Calculated properties

When the reaction Rh(hfac)(CO)2* → Rh(CF3C(O)CC(CF3)O)(CO)2* + H* on Rh(111) (hfac: hexafluoroacetylacetonate) is calculated with harmonic transition-state theory on optB88-vdW//rev-vdW-DF2 (remark: the same calculation in rev-vdW-DF2 missed its lab check on barriers), the log10 of the rate constant of the forward reaction in s⁻¹ at 200 °C is -0.9, the log10 of the rate constant of the forward reaction in s⁻¹ at 300 °C is 1.6, the log10 of the rate constant of the forward reaction in s⁻¹ at 400 °C is 3.4, the log10 of the site-normalized backward rate constant in s⁻¹ at unit coverages, 300 °C is 3.6 and the base-10 logarithm of the reactive sticking coefficient at 300 °C is 0.0.
We ran harmonic transition-state theory on RPBE//rev-vdW-DF2 on the surface reaction RuCl4(ads) + AlH3(ads) → AlH3Cl(ads) + RuCl3(ads) on Ru(0001) (remark: the saddle is only one stage's, and another may be higher; DFT didn't follow the whole path) and found that its log10 k$_{fwd}$ (s⁻¹ per site, unit coverages) at 200 °C is 6.9, its log10 k$_{fwd}$ (s⁻¹ per site, unit coverages) at 300 °C is 7.9, its log10 k$_{fwd}$ (s⁻¹ per site, unit coverages) at 400 °C is 8.6 and its log10 of the site-normalized backward rate constant in s⁻¹ at unit coverages, 300 °C is -0.4.
When the reaction CH3N(CH3)CH2C(CH3)O* → CH3N(CH3)CH2C(CH2)O* + H* on Ni-terminated δ-Ni2Si(100) (axes b < a < c) is calculated with harmonic transition-state theory on optB88-vdW//rev-vdW-DF2 (remark: the same calculation in rev-vdW-DF2 missed its lab check on barriers), the log10 of the rate constant of the forward reaction in s⁻¹ at 200 °C is 7.6, the log10 of the rate constant of the forward reaction in s⁻¹ at 300 °C is 8.4, the log10 of the rate constant of the forward reaction in s⁻¹ at 400 °C is 8.9, the log10 of the site-normalized backward rate constant in s⁻¹ at unit coverages, 300 °C is 7.4 and the base-10 logarithm of the reactive sticking coefficient at 300 °C is 0.0.
We ran harmonic transition-state theory on optB88-vdW//rev-vdW-DF2 on the AlH(CH$_{3}$)$_{2}$Cl* fragmentation step giving AlH(CH$_{3}$)Cl* + CH$_{3}$* on an IrAl(110) slab with an Al/Ir mixed termination (remark: the same calculation in rev-vdW-DF2 missed its lab check on barriers; a bond is so stretched that an adsorbate may be little more than its pieces; the barrier may be far too high, as the path may not begin at the reactant's lowest pose; no saddle, as the path falls straight to the products) and found that its log10 of the rate constant of the forward reaction in s⁻¹ at 200 °C is 11.1, its log10 of the rate constant of the forward reaction in s⁻¹ at 300 °C is 11.5, its log10 of the rate constant of the forward reaction in s⁻¹ at 400 °C is 11.8 and its log10 of the site-normalized backward rate constant in s⁻¹ at unit coverages, 300 °C is 6.6.
We ran harmonic transition-state theory on r²SCAN+rVV10//rev-vdW-DF2 on the surface reaction CH$_{3}$C(CH)O_ads → CH$_{3}$CO_ads + CH_ads over Ir(211) (remark: the same calculation in rev-vdW-DF2 missed its lab check on barriers) and found that its log10 of the rate constant of the forward reaction in s⁻¹ at 200 °C is 2.0, its log10 of the rate constant of the forward reaction in s⁻¹ at 300 °C is 3.9, its log10 of the rate constant of the forward reaction in s⁻¹ at 400 °C is 5.2 and its log10 of the site-normalized backward rate constant in s⁻¹ at unit coverages, 300 °C is -2.1.
We ran harmonic transition-state theory on optB88-vdW//rev-vdW-DF2 on the reaction Al(N(CH3)2)(EtCp)* → Al(EtCp)* + N(CH3)2* on Al/Ni-terminated NiAl(110) (remark: the same calculation in rev-vdW-DF2 missed its lab check on barriers) and found that its log10 of the rate constant of the forward reaction in s⁻¹ at 200 °C is 5.4, its log10 of the rate constant of the forward reaction in s⁻¹ at 300 °C is 6.7, its log10 of the rate constant of the forward reaction in s⁻¹ at 400 °C is 7.6 and its log10 of the site-normalized backward rate constant in s⁻¹ at unit coverages, 300 °C is 10.2.
We ran harmonic transition-state theory on r²SCAN+rVV10//rev-vdW-DF2 on the reaction Ti(N(CH3)2)2* → Ti(CH3NCH2)(N(CH3)2)* + H* on Si/Ti-terminated C54-TiSi2(131) (axes a < b < c) (remark: the same calculation in rev-vdW-DF2 missed its lab check on barriers) and found that its log10 of the rate constant of the forward reaction in s⁻¹ at 200 °C is 7.6, its log10 of the rate constant of the forward reaction in s⁻¹ at 300 °C is 8.3, its log10 of the rate constant of the forward reaction in s⁻¹ at 400 °C is 8.9 and its log10 of the site-normalized backward rate constant in s⁻¹ at unit coverages, 300 °C is 8.9.
We ran harmonic transition-state theory on RPBE//rev-vdW-DF2 on *Ni(CO) → *Ni + *CO on Ni(111) (remark: the saddle has no imaginary mode on a rigid slab) and found that its log10 of the rate constant of the forward reaction in s⁻¹ at 200 °C is 12.6, its log10 of the rate constant of the forward reaction in s⁻¹ at 300 °C is 12.6, its log10 of the rate constant of the forward reaction in s⁻¹ at 400 °C is 12.6 and its log10 of the site-normalized backward rate constant in s⁻¹ at unit coverages, 300 °C is 11.1.
We ran harmonic transition-state theory on r²SCAN+rVV10//rev-vdW-DF2 on the reaction cyclo[CH(Si)CHCHCHCH]* → (Cp)* + Si* on Si-terminated CoSi2(111) (remark: the same calculation in rev-vdW-DF2 missed its lab check on barriers) and found that its log10 of the rate constant of the forward reaction in s⁻¹ at 200 °C is 4.1, its log10 of the rate constant of the forward reaction in s⁻¹ at 300 °C is 5.6, its log10 of the rate constant of the forward reaction in s⁻¹ at 400 °C is 6.7 and its log10 of the site-normalized backward rate constant in s⁻¹ at unit coverages, 300 °C is 7.5.
When Si$_{2}$H$_{6}$* dissociation to 2 SiH$_{3}$* on Mo(110) pre-covered with 10.7 F atoms/nm² (1.12 nm² cell) is calculated with harmonic transition-state theory on RPBE//rev-vdW-DF2 (remark: the layer rearranges into a higher form than its reference, and a lower one may exist; an adsorbed state may be short-lived; it may split as it lands; the layer has a lower arrangement that the search missed; only an estimate, as no saddle converged; further bonds break past the saddle; the reactant is unbound in this method, so this means little), the log10 of the rate constant of the forward reaction in s⁻¹ at 200 °C is 2.5, the log10 of the rate constant of the forward reaction in s⁻¹ at 300 °C is 3.9 and the log10 of the rate constant of the forward reaction in s⁻¹ at 400 °C is 5.0.
When the reaction H2O* + I* → HI* + OH* on Si-terminated IrSi(011) (axes b < a < c) is calculated with harmonic transition-state theory on RPBE//rev-vdW-DF2 (remark: a lower minimum lies just before the saddle; probably too high; no saddle, and the path may rise further), the log10 k$_{fwd}$ (s⁻¹ per site, unit coverages) at 200 °C is 8.5, the log10 k$_{fwd}$ (s⁻¹ per site, unit coverages) at 300 °C is 9.5 and the log10 k$_{fwd}$ (s⁻¹ per site, unit coverages) at 400 °C is 10.2.
When the dissociation of adsorbed CH$_{3}$NCH into adsorbed CH$_{3}$N and CH on the Si-terminated NbSi$_{2}$(10$\bar{1}$2) surface is calculated with harmonic transition-state theory on r²SCAN+rVV10//rev-vdW-DF2 (remark: the same calculation in rev-vdW-DF2 missed its lab check on barriers), the log10 of the rate constant of the forward reaction in s⁻¹ at 200 °C is 6.8, the log10 of the rate constant of the forward reaction in s⁻¹ at 300 °C is 7.9, the log10 of the rate constant of the forward reaction in s⁻¹ at 400 °C is 8.8 and the log10 of the site-normalized backward rate constant in s⁻¹ at unit coverages, 300 °C is -3.2.
We ran harmonic transition-state theory on r²SCAN+rVV10//rev-vdW-DF2 on loss of one Cl atom from adsorbed SiCl$_{2}$OH to the surface, forming SiClOH* and Cl*, on Si-terminated MoSi$_{2}$(112) in the tetragonal phase (remark: the same calculation in rev-vdW-DF2 missed its lab check on barriers; the saddle has no imaginary mode on a rigid slab) and found that its log10 of the rate constant of the forward reaction in s⁻¹ at 200 °C is 10.6, its log10 of the rate constant of the forward reaction in s⁻¹ at 300 °C is 11.0, its log10 of the rate constant of the forward reaction in s⁻¹ at 400 °C is 11.3 and its log10 of the site-normalized backward rate constant in s⁻¹ at unit coverages, 300 °C is 8.2.
When the reaction Rh(C2H4)(PF3)2* → Rh(PF3)2* + C2H4* on Al/Rh-terminated RhAl(110) is calculated with harmonic transition-state theory on rev-vdW-DF2 (remark: this method missed its lab check on barriers; no saddle was found on the path), the log10 of the rate constant of the forward reaction in s⁻¹ at 200 °C is 12.7, the log10 of the rate constant of the forward reaction in s⁻¹ at 300 °C is 13.1, the log10 of the rate constant of the forward reaction in s⁻¹ at 400 °C is 13.1 and the log10 of the site-normalized backward rate constant in s⁻¹ at unit coverages, 300 °C is 7.7.
We ran harmonic transition-state theory on RPBE//rev-vdW-DF2 on the elementary step CHOH* + * → HCO* + H* on Pt(111) and found that its log10 of the rate constant of the forward reaction in s⁻¹ at 200 °C is 11.9, its log10 of the rate constant of the forward reaction in s⁻¹ at 300 °C is 12.2, its log10 of the rate constant of the forward reaction in s⁻¹ at 400 °C is 12.4 and its log10 of the site-normalized backward rate constant in s⁻¹ at unit coverages, 300 °C is 8.1.
When the dissociation of adsorbed CCCCC into adsorbed CCC and C2 on the Si-terminated TaSi$_{2}$(10$\bar{1}$2) surface is calculated with harmonic transition-state theory on RPBE//rev-vdW-DF2 (remark: the surface itself rearranges), the log10 of the rate constant of the forward reaction in s⁻¹ at 200 °C is 3.3, the log10 of the rate constant of the forward reaction in s⁻¹ at 300 °C is 5.1, the log10 of the rate constant of the forward reaction in s⁻¹ at 400 °C is 6.4 and the log10 of the site-normalized backward rate constant in s⁻¹ at unit coverages, 300 °C is 1.7.